DFT results

Crystal	Case	Method	Remark	Em of the Mo–vacancy complex on Cu sites, ∥ [-101] [eV]	Em of the Mo–vacancy complex on Cu sites, ∥ [1-21] [eV]	Em^[-101] (Mo interstitial/interstitialcy) [eV]	Em^[1-21] (Mo interstitial/interstitialcy) [eV]
Mo diffusion along the coincidence interface of Cu(111) with β-Si3N4(0001)	matched at 9:1 surface cells, rotated by 0°, Si3N4 strained by -0.3% and -0.3%	r2SCAN	this method missed its lab check; an idealized interface	1.11	1.11	1.75	1.75